Simulation summary

With SevenNet-0 (machine-learned potential), we obtain for CuAgBiO3 (copper silver bismuth oxide) [Pc] an enthalpy of formation of -0.69 eV atom⁻¹. With r2SCAN+SOC, we obtain for In substituting for Zn (6-fold site) in ScZn2 [P63/mmc] (1 in 24) (remark: doubtful: it includes the strain energy of another functional's geometry) a ΔE_sub of 0.08 eV. Calculations on a B substitutional on C (next to 2 Sc and 4 Ta) in ScTaC2 (scandium tantalum carbide) [Pmmn] (doped with 25% boron) with WC yield a DOS near EF (about ±0.4 eV) of 0.284 states/eV per atom. Calculations on intermetallic RhAu2Zn3 [P4/mmm] with PET-OMAD-S (machine-learned potential) yield a bulk modulus B0 of 145 GPa. With r²SCAN, we obtain for the ordered Hf0.5Ti0.5VO4(010) surface [Cmmm] (9.9 Å thick) a magnetic moment of 0.17 μB per atom. Calculations on Ta2Cr2O11 [R-3m] with r2SCAN+rVV10 (remark: doubtful) yield a harmonic mean of the directional hole effective masses of 2.025 m_0. With HSE06, we obtain for Ti2VCN2 [I4/mmm] a DOS near EF (about ±0.4 eV) of 0.299 states/eV per atom. With r2SCAN+D3(BJ), we obtain for Cl substituting for Br (site 2 of 4) in AlBr4 [P-1] (12.5% Cl) a lattice parameter along the a axis of 6.749 angstrom, a b lattice parameter of 7.076 angstrom, a lattice parameter c of 7.293 angstrom, an average distance from the dopant atom to the nearest neighboring atom of 2.103 angstrom and a relative change in volume per atom of -1.933 %. Calculations on a neutral La vacancy in CaMg5La2 [C2/m] (32-atom cell, from the pure elements) with MACE-MPA-0 (machine-learned potential) (remark: doubtful: it relaxed to a cell whose proportions differ from the given one's by over 8%) yield a formation enthalpy of 1.49 eV. With optPBE-vdW, we obtain for the intermetallic BaPtZn(11-20) surface [P6_3/mmc] (8.8 Å thick) a workfunction of 3.06 eV. Calculations on Ga13N2 (gallium nitride) [R-3m] with PBEsol yield a volume per atom of 19.1 Å^3/atom. With PBEsol, we obtain for Al2SiSe [I-42d] an average electron effective mass of 0.35 m_0. Calculations on ZrPt2S6 [C2/m] with rVV10 yield an enthalpy of formation of -0.83 eV atom⁻¹. Calculations on ordered GaP0.2As0.8 [Imm2] with r²SCAN yield a calculated min. direct gap of 1.177 eV. In experiments on GaP0.2As0.8 (alloy, F-43m), the band gap is 1.65 eV (300 K, direct, electroreflectance). With r²SCAN, we obtain for intermetallic CoAgCu5 [R3m] a DOS near EF (about ±0.2 eV) of 0.388 states/eV per atom, a spin polarisation near the Fermi level of -27.18 % and a largest local magnetic moment (spin contribution) of 1.979 μB. With r²SCAN, we obtain for TiIn3Al4N8 (titanium indium aluminum nitride) [P3m1] a volume per atom of 12.6 Å^3/atom. With HSE06, we obtain for the intermetallic Ti3Al7(110) surface [C2/m] (11.2 Å thick) a calculated energy gap of 0.00 eV. Calculations on the intermetallic UPt3(0001) surface [P6_3/mmc] (5.0 Å thick) with HISS yield a magnetic moment of 0.52 μB per atom. With MS1, we obtain for ordered Hf0.5Zr1.5TiNi [I4mm] a calculated energy gap of 0.00 eV. With r2SCAN+SOC, we obtain for intermetallic NbVMo6 [P4/mmm] a DOS near EF (about ±0.4 eV) of 0.515 states/eV per atom. Calculations on a neutral H interstitial defect in Y2O2Te [I4/mmm] (relative to the pure elements, supercell of 25 atoms) with r²SCAN yield a formation enthalpy of 1.38 eV. With PBEsol, we obtain for a neutral vacancy on the K sublattice in KCuH2 (potassium copper hydride) [C2/m] (32-atom host supercell) a calculated width of the largest electronic gap close to EF of 1.269 eV and a calculated E_LUMO − E_HOMO of 0.000 eV. Calculations on the (010) surface plane of Rb2NaMnO4 (rubidium sodium manganese oxide) [P2_1/m] (11.9 Å thick) with HSEsol yield a calculated energy gap of 3.27 eV. Calculations on Al2CO [P-4m2] with HSE06 yield a calculated width of the largest electronic gap close to EF of 1.942 eV and a calculated E_LUMO − E_HOMO of 1.942 eV.